With DFT (LDA), we obtain for Sr5SnSe6 [C2/m] (remark: doubtful) an effective mass of electrons of 0.38 m₀.
With hybrid DFT (HSE06), we obtain for a (10-10) film of Y3Ni2CuAl3 (about 12 Å thick (on the ordered crystal's own axes), with Sc for the outermost Y) a work function Φ of 3.31 eV.
Calculations on trigonal Fe7Ni2 [#164] with DFT (PBEsol) yield an elastic stiffness constant C13 of 109.0 GPa, an elastic stiffness constant C33 of 383.5 GPa, an elastic stiffness constant C44 of 67.90 GPa, a highest spin moment of any atom of 2.673 Bohr magnetons, an isotropic Poisson ratio (VRH) of 0.323 and a longitudinal wave velocity of the polycrystalline aggregate of 6.038 km/s.
Calculations on a neutral S vacancy (site 6 of 6) in PbCdS2 [P1] (24-atom cell) with hybrid DFT (HSE06) yield a calculated widest DOS gap near the Fermi level EF of 1.319 eV and a calculated gap between the highest occupied and lowest unoccupied levels of 1.319 eV.